* α-cristobalite SiO2(101) with single silanols (one OH per surface Si) at 4.9 per nm², reaction O-Ni(iPr-amd)* + H2O + H2O → O-Ni(OH)* + HiPr-amd + H2O (co-reactant's ligand exchange; following O-H* + Ni(iPr-amd)2 → O-Ni(iPr-amd)* + HiPr-amd; the grafted Ni is bonded to one O and one OH of the surface; iPr-amd = N,N'-diisopropylacetamidinato), A = 1.63 nm² per surface cell: r2SCAN+rVV10 (remark: the reference surface isn't in its lowest form; the reference surface relaxed to a lower form) zero-point correction to the activation barrier (from the adsorbed state) -0.20 eV, zero-point correction to the transition-state energy (relative to the separated reactants) 0.06 eV, zero-point correction to the co-adsorption energy of both molecules before reaction 0.26 eV, zero-point correction to the reaction energy (from the separated reactants to the separated products) 0.13 eV